First-principles data

| formula | space group | system | theory | result | observed |
|---|---|---|---|---|---|
| Ag6NAs | P-6m2, no. 187 | - | LDA (VWN) | D(E) averaged from about 0.2 eV below to about 0.2 eV above EF 0.414 states/eV per atom | - |
| ordered GaTe0.25Se0.75 | P3m1, no. 156 | -2.4% uniaxial strain along [11-20] | PBE+rVV10L | computed bandgap energy 0.44 eV | - |
| CsLiClBr | R3m, no. 160 | at 1.5 GPa | DFT (PBE) | ΔV/V -7.812 % | - |
| R8 elemental silicon | R-3, no. 148 | - | GFN1-xTB (tight binding) | bulk modulus B 72 GPa | bulk modulus = 108 GPa (Si-XII (r8), pressure derivative fixed at 5, compression) |